monoclinic CsPuO$_{4}$ [P2$_{1}$/c]
functional: r2SCAN+U
Bader partial charge averaged over Cs sites: 0.91 e
Bader partial charge averaged over Pu sites: 2.79 e
Bader partial charge averaged over O sites: -0.93 e

monoclinic HgCN$_{2}$ [P2$_{1}$/c]
functional: r2SCAN+rVV10
formation energy per atom: 0.4 eV/atom
observed: HgCN2 (phase not stated): formation enthalpy 276 kJ/mol (298 K)

monoclinic Co$_{3}$Mn(PO$_{4}$)$_{4}$ [Pm]
functional: r2SCAN+U
46 component of the elastic stiffness tensor in Voigt notation: -5.4 GPa

trigonal SrCa$_{2}$Te$_{3}$ [P-3m1]
functional: r2SCAN+rVV10
elastic shear modulus: 25.8 GPa
modulus of elasticity: 63.6 GPa
Poisson's ratio ν: 0.23
ρ$_{calc}$: 4.53 g/cm³
bulk modulus B: 39.9 GPa
universal anisotropy: 0.69

C9H11Cl3N6Pt [P21/m]
functional: r2SCAN + spin-orbit coupling
SOC-corrected r2SCAN band gap: 2.73 eV

tetragonal La$_{5}$Ga$_{3}$ [P4/ncc]
functional: r2SCAN
formation energy per atom: -0.6 eV/atom

AgBi2TaO6 [P21/c]
functional: r2SCAN
pressure derivative of the band gap: -23.5 meV/GPa
theoretical volume deformation potential of the band gap a$_{V}$: 1.57 eV
theoretical volume deformation potential of the minimum direct band gap: 1.93 eV
bulk modulus B: 66.7 GPa

monoclinic CePtCl$_{6}$ [C2/m]
functional: r2SCAN shifted to the HSE06 gap + spin-orbit coupling
RI at 589 nm (along b): 2.05
refractive index at 589 nm for light polarized along c: 2.58
refractive index n at 589 nm for polarisation normal to (100): 3.47

tetragonal ScTi$_{2}$Ni$_{2}$ [P4/mbm]
functional: r2SCAN
incompressibility: 130 GPa

C15H13FN2S [P-1]
functional: r2SCAN+rVV10
2p orbital population per C atom (occupied states): 2.8
centre of gravity of the occupied C 2p states with respect to the top of the valence band: -5.35 eV
1s orbital population per H atom (occupied states): 0.7
centre of gravity of the occupied H 1s states with respect to the top of the valence band: -5.97 eV
2p orbital population per N atom (occupied states): 3.3
centre of gravity of the occupied N 2p states with respect to the top of the valence band: -5.00 eV

orthorhombic YRuB$_{2}$ [Pnma]
functional: r2SCAN
Bader volume averaged over Y sites: 13.4 Å^3
Bader volume averaged over Ru sites: 17.4 Å^3
Bader volume averaged over B sites: 9.5 Å^3

tetragonal W$_{4}$MoCr$_{5}$ [P4/mmm]
functional: r2SCAN
Bader partial charge averaged over W sites: -0.25 e
Bader partial charge averaged over Mo sites: -0.13 e
Bader partial charge averaged over Cr sites: 0.23 e